α-cristobalite SiO₂(101) with a single-silanol surface concentration of 4.9 × 10¹⁴ cm⁻², reaction Mg-O-H* + ZnEt2 → Mg-O-ZnEt* + C2H6 (next cycle's ligand exchange; following O-H* + MgCp2 → O-Mg(C5H5)* + CpH and then O-Mg(C5H5)* + H2O → O-Mg(OH)* + CpH; the grafted Mg is bonded to two O and one OH of the surface), 1.63 nm² cell by r²SCAN+rVV10 (remark: other bonds change too; the starting surface has a lower form) => transition-state shift in the cell's outward dipole with respect to the surface before the reaction step 0.22 e Å, E_HOMO (slab, vs. vacuum, after reaction, any gas product removed) -5.99 eV, lowest unoccupied eigenvalue of the final-state slab (E_vac = 0, any gas-phase product removed) -1.37 eV, Δμz per cell (z outward, surface after the step minus surface before, any gaseous product removed) 0.27 e Å